- model 2 of an amorphous HfO₂ film on amorphous SiO₂, model's 3 Hf atoms bonded to five O in the amorphous HfO2 in a stack: PBEsol on HSE06 geometries (remark: atoms' shifts narrowly missed their lab check; one small model of the interface; the frozen core made Hf's shifts 21% too large in test molecules) mean Hf 4f chemical shift (initial state) from the average binding energy in the bulk-like region of the amorphous HfO₂ -0.23 eV, lowest value of the initial-state Hf 4f core-level shift (CLS) with the mean line inside the a-HfO₂ layer taken as zero -0.48 eV, Hf 4f ΔBE_max (initial state, vs. a-HfO₂ interior mean) -0.04 eV